a single Ru adatom on W(110) under 1.5% of biaxial compression was studied in r2SCAN+rVV10, where its shortest distance to an W atom at the transition state of the lowest-barrier hop equals 2.35 Å, its saddle-point height over the outermost atom of the clean surface, lowest-energy hopping path equals 1.87 Å, its net atomic charge from Bader analysis at the saddle of the easiest hop equals -0.53 e and its unsigned Hirshfeld spin moment of the adatom in the transition state for the easiest hop equals 0.00 μB.